CdCl4Na2 [C2/m, #12] by DFT (PBEsol) => average nearest-neighbor distance at the 7-coordinate Na site 2.915 Å